Within RPBE, a hexagonal Tc₃Ni(10-10) slab (P6₃/mmc, No. 194) is found to have an adsorption energy of H by RPBE of -0.47 eV, an adsorption energy of OH by RPBE of -0.35 eV and an adsorption energy of H less that of OH by RPBE of -0.12 eV.
The (010) surface of Ag5Ga2 (C2/c) was studied in RPBE (remark: relaxed again to a volume 10% larger than its try's), where its adsorption energy of H by RPBE equals 0.28 eV, its adsorption energy of OH by RPBE equals 0.15 eV and its adsorption energy of H less that of OH by RPBE equals 0.13 eV.
Within RPBE, a tetragonal TiNbIr₂(102) slab (P4/mmm, No. 123) is found to have an adsorption energy of H by RPBE of -0.598 eV.
a tetragonal Mn₁₁Pd₂₁(111) slab (P4/mmm, No. 123) was studied in RPBE, where its adsorption energy of H by RPBE equals -0.36 eV.
Within RPBE, a L21 Ni₂TiSn(110) slab is found to have an adsorption energy of H by RPBE of -0.72 eV.
Within RPBE, a monoclinic CdSnSbAs(010) slab (Cc, No. 9) is found to have an adsorption energy of H by RPBE of 0.03 eV, an adsorption energy of CH3 by RPBE of 0.71 eV and an adsorption energy of H less that of CH3 by RPBE of -0.68 eV.
The (111) surface plane of awaruite (FeNi₃) was studied in RPBE, where its adsorption energy of H by RPBE equals -0.43 eV, its adsorption energy of N by RPBE equals 0.13 eV and its adsorption energy of H less that of N by RPBE equals -0.558 eV.
an orthorhombic ZrNbAs(210) slab (Pnma, No. 62) was studied in RPBE, where its adsorption energy of H by RPBE equals -1.01 eV, its adsorption energy of N by RPBE equals -2.02 eV and its adsorption energy of H less that of N by RPBE equals 1.011 eV.
a cubic Ni₂₁Ga₂B₆(111) slab (Fm-3m, No. 225) was studied in RPBE, where its adsorption energy of H by RPBE equals -0.55 eV, its adsorption energy of CH3 by RPBE equals 0.60 eV and its adsorption energy of H less that of CH3 by RPBE equals -1.15 eV.
The (110) surface of FeN (F-43m) was studied in RPBE (remark: relaxed again to a volume 12% smaller than its try's), where its adsorption energy of H by RPBE equals -0.05 eV.
Within RPBE, a trigonal ErNiGeH(01-12) slab (P-3m1, No. 164) is found to have an adsorption energy of H by RPBE of -0.23 eV, an adsorption energy of S by RPBE of -1.474 eV and an adsorption energy of H less that of S by RPBE of 1.25 eV.
The (20-21) surface of YPd6Ga4 (P-6m2) was studied in RPBE, where its adsorption energy of H by RPBE equals -0.41 eV, its adsorption energy of S by RPBE equals -1.60 eV and its adsorption energy of H less that of S by RPBE equals 1.19 eV.